Q: What does PBEsol give for a rock-salt MgO supercell with 4 of its 16 Mg atoms replaced by Be (one quasirandom P1 structure, (111) film strained to match the NbN lattice in plane) (remark: not checked against measurements; the rock-salt cell is probably only metastable; the rock-salt cell is far from its ideal form; for one orientation of the dopants)?
A: The lowest optical phonon frequency ω(Γ) for the 32-atom cell with no LO-TO correction is 102 cm^-1 and the Gamma-point frequency of the top optical branch (32-atom cell, nonanalytic term omitted) is 910 cm^-1.

Task: estimate the PBEsol result for KNbO3 (perovskite) ((001) film at +3% biaxial strain, space group Amm2) (remark: not checked against measurements).
Answer: lowest optical phonon frequency ω(Γ) for the 20-atom cell with no LO-TO correction 104 cm^-1 and Gamma-point frequency of the top optical branch (20-atom cell, nonanalytic term omitted) 874 cm^-1

Task: estimate the PBEsol result for perovskite NdScO3 (stress-free, space group Pnma) (remark: not checked against measurements).
Answer: lowest optical phonon frequency ω(Γ) for the 20-atom cell with no LO-TO correction 89 cm^-1 and Gamma-point frequency of the top optical branch (20-atom cell, nonanalytic term omitted) 660 cm^-1

Q: What does PBEsol give for Ruddlesden-Popper-type Sr3Hf2O7 ((001) film at +2% biaxial strain, space group Cmc21) (remark: not checked against measurements)?
A: The lowest optical phonon frequency ω(Γ) for the 24-atom cell with no LO-TO correction is 65 cm^-1 and the Gamma-point frequency of the top optical branch (24-atom cell, nonanalytic term omitted) is 768 cm^-1.

Q: What does PBEsol give for Ruddlesden-Popper-type Ba3Ti2O7 ((001) film at +2% biaxial strain, space group Fmm2) (remark: not checked against measurements)?
A: The lowest optical phonon frequency ω(Γ) for the 24-atom cell with no LO-TO correction is 76 cm^-1 and the Gamma-point frequency of the top optical branch (24-atom cell, nonanalytic term omitted) is 737 cm^-1.

Q: What does PBEsol give for rutile TiO2 with 2 Dy for Ti and 1 O vacancy in 8 formula units (lowest arrangement found, stress-free, space group Imm2) (remark: not checked against measurements)?
A: The lowest optical phonon frequency ω(Γ) for the 23-atom cell with no LO-TO correction is 31 cm^-1 and the Gamma-point frequency of the top optical branch (23-atom cell, nonanalytic term omitted) is 810 cm^-1.

Task: estimate the PBEsol result for perovskite CaTiO3 with 3 Zr for Ti in 8 formula units (one quasi-random cell, stress-free, space group P1) (remark: not checked against measurements).
Answer: lowest optical phonon frequency ω(Γ) for the 40-atom cell with no LO-TO correction 78 cm^-1 and Gamma-point frequency of the top optical branch (40-atom cell, nonanalytic term omitted) 791 cm^-1

Q: What does PBEsol give for GdScO3 (perovskite) ((001)-oriented film under 0% biaxial strain, Pnma phase) (remark: not checked against measurements; functionals give different space groups)?
A: The lowest optical phonon frequency ω(Γ) for the 20-atom cell with no LO-TO correction is 80 cm^-1 and the Gamma-point frequency of the top optical branch (20-atom cell, nonanalytic term omitted) is 660 cm^-1.

Task: estimate the PBEsol result for TiO2:Zr (rutile, 6 Zr_Ti in 8 f.u.) (single SQS, zero stress, space group Cm) (remark: not checked against measurements).
Answer: lowest optical phonon frequency ω(Γ) for the 24-atom cell with no LO-TO correction 62 cm^-1 and Gamma-point frequency of the top optical branch (24-atom cell, nonanalytic term omitted) 779 cm^-1

Task: estimate the PBEsol result for a perovskite SrTiO3 supercell of 4 formula units with 2 Sr replaced by Na and 1 O removed (lowest-energy arrangement identified, zero stress, space group Cm (No. 8)) (remark: not checked against measurements).
Answer: lowest optical phonon frequency ω(Γ) for the 19-atom cell with no LO-TO correction 91 cm^-1 and Gamma-point frequency of the top optical branch (19-atom cell, nonanalytic term omitted) 846 cm^-1

Q: What does PBEsol give for a (001)-oriented anatase TiO2/ZrO2 superlattice (space group C2, fully relaxed cell, 3/1 cation-plane repeat) (remark: not checked against measurements)?
A: The lowest optical phonon frequency ω(Γ) for the 24-atom cell with no LO-TO correction is 31 cm^-1 and the Gamma-point frequency of the top optical branch (24-atom cell, nonanalytic term omitted) is 844 cm^-1.

Task: estimate the PBEsol result for Ruddlesden-Popper-type Ca3Zr2O7 (stress-free, space group Cmc21) (remark: not checked against measurements).
Answer: lowest optical phonon frequency ω(Γ) for the 24-atom cell with no LO-TO correction 92 cm^-1 and Gamma-point frequency of the top optical branch (24-atom cell, nonanalytic term omitted) 741 cm^-1

Task: estimate the PBEsol result for SrTiO3 (perovskite, 4 f.u.) with 1 Mg-for-Ti and 2 Nb-for-Ti substitutions (relaxed to zero stress, lowest-energy configuration sampled, SG P1) (remark: not checked against measurements).
Answer: lowest optical phonon frequency ω(Γ) for the 20-atom cell with no LO-TO correction 34 cm^-1 and Gamma-point frequency of the top optical branch (20-atom cell, nonanalytic term omitted) 817 cm^-1

Task: estimate the PBEsol result for a rock-salt MgO supercell with 1 of its 16 Mg atoms replaced by Be ((001)-oriented film under +1% biaxial strain, space group Cm) (remark: not checked against measurements).
Answer: lowest optical phonon frequency ω(Γ) for the 32-atom cell with no LO-TO correction 186 cm^-1 and Gamma-point frequency of the top optical branch (32-atom cell, nonanalytic term omitted) 694 cm^-1

Q: What does PBEsol give for TiO2 (anatase, 8 f.u.) with V on 1 of the Ti sites and N on 1 of the O sites (lowest-energy arrangement identified, zero stress, space group Cm (No. 8)) (remark: not checked against measurements)?
A: The lowest optical phonon frequency ω(Γ) for the 24-atom cell with no LO-TO correction is 70 cm^-1 and the Gamma-point frequency of the top optical branch (24-atom cell, nonanalytic term omitted) is 985 cm^-1.

Q: What does PBEsol give for SrTiO3 (perovskite, 8 f.u.) with 1 Ga-for-Ti and 1 Nb-for-Ti substitutions (relaxed to zero stress, lowest-energy configuration sampled, SG P1) (remark: not checked against measurements)?
A: The lowest optical phonon frequency ω(Γ) for the 40-atom cell with no LO-TO correction is 28 cm^-1 and the Gamma-point frequency of the top optical branch (40-atom cell, nonanalytic term omitted) is 836 cm^-1.